Computed values

* Ta3KO8 in P21/c: HSE06 theoretical band gap 5.0 eV
* Ni13Y4C4 in Cmmm: r2SCAN (remark: the magnetic order is undecided) largest atomic moment 0.13 μB, magnetisation 0.02 T, size of the spin polarisation at Fermi level 3 %, lead of parallel spins over the best other order -1 meV per magnetic atom
* SnCuCa in Imm2: r2SCAN width of the hyperbolic range of photon energy 0.00 eV, chroma C* 7, lightness L* 78, redness a* -7, yellowness b* 0.0, least plasma energy over polarisations 2.37 eV
* Fe2CoAl2B2 in Cmmm: r2SCAN shear modulus 136 GPa, Young's modulus 331 GPa
* Al2CuLiTe4 in I-4: AMSET without the carriers' screening of phonons (r2SCAN's bands fitted to HSE06's, with spin-orbit coupling) mobility of holes at 300 K by AMSET 109 cm²/(V s), peak power factor with holes at 300 K by AMSET 9.4 μW/(cm K²), Seebeck coefficient with 10¹⁹ holes per cm³ at 300 K by AMSET 264 μV/K, peak figure of merit with holes at 300 K for an assumed lattice 0.21, mobility of holes at 300 K by AMSET along the second-best axis 96 cm²/(V s), rate at which polar phonons scatter holes in the pure crystal at 300 K 25.6 per ps
* Th2NiC2 in I4/mmm: r2SCAN phonon-limited resistivity at 300 K along the best direction in r2SCAN 21.03 μΩ cm
* Mn6Li5O12 in P1: HSE06 highest vibration at Γ, without the longitudinal shift, in HSE06 662 cm⁻¹, strength of the strongest infrared line in HSE06 4598 km/mol per formula unit, strength per volume of all the infrared lines in HSE06 80.11 km/mol per Å³, share of the strongest infrared line in the strength of all, in HSE06 26 %, frequency of the strongest infrared line in HSE06 477 cm⁻¹
* MoZn7 in Fm-3m, compare: mixture: BEEF-vdW against the same mixture relaxed again energy in BEEF-vdW above the mixture of its competing phases 7 meV per atom